We ran r2SCAN meta-GGA on a Si-on-Fe substitution in rhombohedral FeBiO₃ in R3c, rhombohedral (on 1 of 6 sublattice sites) and found that its cell spin magnetic moment is 4 μ_B and its maximum atom-resolved spin moment is 3.882 μ_B.